Formula	System	Theory	Remark	Isotropic ⁶⁷Zn hyperfine coupling a [MHz]	Axial ⁶⁷Zn hyperfine coupling b (A∥ = a + 2b) [MHz]
wurtzite zinc oxide	Na-S pair (Na(Zn)–S(O)), charge 0, spin 1/2, about C3v symmetry, nucleus: Zn with 4 O at 1.98 Å, 3.15 Å from the atom with the most spin	r2SCAN on HSE06 geometries	this charge is never the stable one; the isotropic part lacks core polarization	-6.48	0.01